* adsorbate-free (100) surface of Si0.5Ge0.5 with p(2×2)-ordered tilted dimers, C atom (in CH3; bonded to 3 H, and to Si of the surface) of reacted AlMe3 (split into C2H6Al (on Ge and Si) and CH3 (on Si)), adsorption density 0.82 nm⁻²: r²SCAN ΔSCF on r²SCAN+rVV10 geometries (remark: not checked against measurements; one random arrangement of the alloy; other products may be lower) core-level C 1s binding-energy shift (relative to C bonded to 3 H and Al in gaseous AlMe3) -0.61 eV, initial-state part of the C 1s shift (relative to C bonded to 3 H and Al in gaseous AlMe3) 1.44 eV, final-state (screening) part of the C 1s shift (relative to C bonded to 3 H and Al in gaseous AlMe3) -2.05 eV
* bare Cu(111), C atom (in C6H18N3Ti; bonded to 3 H and N; one of 6 alike) of the adsorbed product of the step Ti(NMe2)4 → Ti(NMe2)3* + NMe2*, coverage 1.14 per nm²: PBEsol ΔSCF on r²SCAN+rVV10 geometries (remark: not checked against measurements; the product may have lower forms) core-level C 1s binding-energy shift (relative to C bonded to 3 H and N in gaseous Ti(NMe2)4, after adding the adsorbate-free surface's work function) -0.48 eV